| Compound | Case | Method | Remark | Core-level C 1s binding-energy shift (relative to C bonded to 4 C in gaseous Hthd, 1.53, 1.53, 1.54 and 1.54 Å from its heavy neighbours) [eV] |
|---|---|---|---|---|
| hydroxyl-covered (0001) face of alpha-Al2O3 bearing 15.3 bridged OH groups per square nanometre | C atom (in a molecule with no bond to the surface; bonded to 4 C; C-C 1.53 to 1.54 Å) of intact adsorbed 2,2,6,6-tetramethyl-3,5-heptanedione (enol), θ = 0.73 nm⁻² | HSE06 ΔSCF on r²SCAN+rVV10 geometries | not checked against measurements | -0.48 |